Simulation summary

According to r²SCAN+rVV10, a cubic aluminum(100)/monoclinic zirconia(110) stack, fit 2 (remark: this method failed a lab check: work of separation) has a work of separation of 1.24 J/m².

At the r²SCAN level, HfV in contact with amorphous zirconia (remark: a learned potential made the glass; this method failed a lab check: effective work function on HfO₂) shows an effective work function of 3.73 eV.

At the r²SCAN+rVV10 with HSE06 band edges level, a hexagonal Nb<sub>2</sub>AlC(0001) contact to rhombohedral gallium fluoride (01-12) (remark: this method failed a lab check: a barrier's change between two metals on one substrate) shows an electron barrier of 0.979 eV and a hole barrier of 6.78 eV.

At the r²SCAN+rVV10 level, a hexagonal molybdenum phosphide (10-10)/monoclinic boron carbide (010) stack shows a shortest distance across of 1.83 Å and an interface dipole of 0.808 eV.

According to r²SCAN+rVV10 with HSE06 band edges, I-42m Cu2ZnGeS4(110) on Fm-3m Mg2Sn(110) has a valence offset (film less substrate) of -0.952 eV and a conduction offset (film less substrate) of 0.668 eV.

According to HSE06 with spin–orbit coupling, a GaAs<sub>1−x</sub>Sb<sub>x</sub> (x = 0.5)/aluminum arsenide heterostructure, (001) orientation, at the in-plane lattice constant of In<sub>0.0625</sub>Ga<sub>0.9375</sub>As has an electron barrier from the first layer into the second of -0.111 eV, a hole barrier from the first layer into the second of 1.22 eV, a calculated first layer's gap of 0.861 eV and a calculated second layer's gap of 1.97 eV.

At the r²SCAN+rVV10 level, a tetragonal zirconium silicon sulfide (001)/hexagonal aluminum nitride (10-10) stack shows a shortest distance across of 2.41 Å and an interface dipole of -0.108 eV.

According to r²SCAN, In<sub>2</sub>TeO<sub>6</sub> (P321) has a volume of 12.4 Å³ per atom.

According to r²SCAN+rVV10, lanthanum(001)/strontium fluoride (111) (fluorite type) has a spacing of 2.56 Å.

According to r²SCAN+rVV10 with HSE06 band edges, Fm-3m LaMg3(111) on P42/mnm MgF2(100), fit 4 (remark: this method failed a lab check: a barrier's change between two metals on one substrate) has an electron barrier of 1.88 eV and a hole barrier of 7.75 eV.

According to r²SCAN+rVV10, a cubic barium oxide (100)/orthorhombic Bi<sub>2</sub>TeO<sub>6</sub>(010) stack has a work of separation of 1.43 J/m², a shortest distance across of 2.17 Å and an interface dipole of -3.43 eV.

According to r²SCAN+rVV10, a cubic lanthanum monosulfide (100)/orthorhombic trinickel boride (010) stack has a work of separation of 3.11 J/m², a shortest distance across of 2.16 Å and a contact potential of -2.36 eV.

At the an estimate of the branch point (r²SCAN) level, BiIn<sub>4</sub>Sb<sub>3</sub>O<sub>16</sub> (P-1) shows a height of the branch point above the valence-band top of 2.68 eV.

According to r²SCAN+rVV10 with HSE06 band edges, F-43m BN(110) on Fd-3m C(100), fit 4 has a valence offset (film less substrate) of -0.475 eV and a conduction offset (film less substrate) of 0.0124 eV.

At the r²SCAN+rVV10 with HSE06 band edges level, a film of cubic sodium bromide (100) on tetragonal barium titanate (100) shows a valence offset (film less substrate) of 1.02 eV and a conduction offset (film less substrate) of 3.08 eV.

According to r²SCAN+rVV10 with HSE06 band edges, a cubic iron(100) contact to tetragonal lead chlorofluoride (001) (remark: this method failed a lab check: a barrier's change between two metals on one substrate) has an electron barrier of 0.247 eV and a hole barrier of 4.04 eV.

According to r²SCAN+rVV10, P-3m1 Ti2O(01-11) on F-43m BAs(110) (remark: this method failed a lab check: work of separation) has a work of separation of 2.80 J/m².

At the r²SCAN level, Sc4Cu2O (I4/mmm) shows a volume of 17.2 Å³ per atom.

According to HSE06 with spin–orbit coupling, In0.375Ga0.625As0.4375Sb0.5625/Al0.875Ga0.125Sb on InAs(001) has an electron barrier from the first layer into the second of 0.876 eV, a hole barrier from the first layer into the second of 0.158 eV, a calculated first layer's gap of 0.323 eV and a calculated second layer's gap of 1.36 eV.

At the r²SCAN+rVV10 with HSE06 band edges level, a film of rhombohedral sodium bifluoride (01-12) on tetragonal tin dioxide (100) shows a valence offset (film less substrate) of -3.83 eV and a conduction offset (film less substrate) of 2.73 eV.

According to r²SCAN+rVV10, a cubic iridium(111)/orthorhombic SrSi<sub>6</sub>N<sub>8</sub>(010) stack has a shortest distance across of 2.07 Å and an interface dipole of 0.0373 eV.

At the r²SCAN level, Gd<sub>3</sub>Si<sub>5</sub>/cadmium selenide (0001) shows an interface energy of -1.18 J/m².

At the r²SCAN+rVV10 with HSE06 band edges level, a hexagonal AuSn(10-11) contact to cubic magnesium oxide (100) (remark: this method failed a lab check: a barrier's change between two metals on one substrate) shows an electron barrier of 4.05 eV and a hole barrier of 2.65 eV.

According to r²SCAN+rVV10, a cubic titanium nitride (100)/cubic barium telluride (100) stack (remark: this method failed a lab check: work of separation) has a work of separation of 0.585 J/m².

At the r²SCAN+rVV10 level, a cubic aluminum(100)/cubic sodium hydride (100) stack (remark: this method failed a lab check: work of separation) shows a work of separation of 0.401 J/m².

At the r²SCAN+rVV10 with HSE06 band edges level, a film of cubic silver bromide (100) on orthorhombic barium metaniobate (021), fit 2 shows a valence offset (film less substrate) of 1.51 eV and a conduction offset (film less substrate) of -0.888 eV.

According to r²SCAN+rVV10 with HSE06 band edges, a cubic aluminum(110) contact to rhombohedral barium hexafluorosilicate (11-20) (remark: this method failed a lab check: a barrier's change between two metals on one substrate) has an electron barrier of 3.32 eV and a hole barrier of 7.00 eV.

At the r²SCAN+rVV10 level, R-3m PdCoO2(0001) on Pm-3m LiTl(111), fit 2 shows a work of separation of 4.29 J/m², a shortest distance across of 1.91 Å and a contact potential of 4.66 eV.

At the r²SCAN+rVV10 level, a hexagonal YCu<sub>5</sub>(10-10)/cubic barium stannate (100) stack (remark: this method failed a lab check: work of separation) shows a work of separation of 3.34 J/m².

According to r²SCAN+rVV10, Ba<sub>4</sub>As<sub>2</sub>Br (I-42d) (remark: the crystal is unstable) has an energy given off on taking up solid Mg of 0.57 eV per Mg atom.

At the r²SCAN level, Mg<sub>2</sub>Zn<sub>2</sub>InNS<sub>4</sub> (Pca2<sub>1</sub>) shows a volume of 19.8 Å³ per atom.

According to r²SCAN+rVV10, a cubic aluminum(111)/cubic HoTl(110) stack has a work of separation of 1.81 J/m², a shortest distance across of 2.82 Å and a contact potential of 0.303 eV.